DFT results

GGA-PBEsol run on cobalt (Co) (Fm-3m, no. 225), aluminum impurity atom on the (111) facet, vicinal (332) face without reconstruction, 11.3 Å terraces separated by close-packed B ledges (triangular microfacets), one Al solute per 7.3 Å of ledge, replacing an outermost-layer Co atom at the foot of the ledge finished: local magnetic moment on Al = 0.1 μ_B
r²SCAN run on TiSi2 (Cmcm), Al migration by the interstitial mechanism, axes a < c < b finished: magnetic moment of Al in the lowest-energy state = 0 μ_B, defect relaxation volume in the ground state = 22.3 Å³, d_min(Al-Si) in the lowest-energy configuration = 2.37 Å, d_min(Al-Ti) in the lowest-energy configuration = 2.55 Å